Simulation summary

compound & case & theory & remark & transition level above valence band of monoclinic HfO2 (+2/0) [eV] \\
\hline
vacant O site near the interface of (001)-oriented monoclinic HfO$_{2}$ on amorphous SiO$_{2}$ & defect depth 0.8 Å from interface 2, host m-HfO$_{2}$ & HISS & one site in one model; the defect moves or rebonds away from this site; the same calculation in HSE06 missed its lab check & 5.01 \\